DFT results

amorphous SiO2 with 4.1 OH per nm², band of the Si-O stretch of OH bonded to Hf and Si (one mode per cell) at the reacting site before the step O-H* + O-HfI3* → (O)2HfI2* + HI (earlier: HfI4 binds at O-H and loses I as HI), 1.5 nm² cell; GGA-PBEsol (remark: not checked against measurements; one small patch, and a learned potential made the glass; rough, from few k-points); IR intensity per cell summed over both in-plane directions: 230 km/mol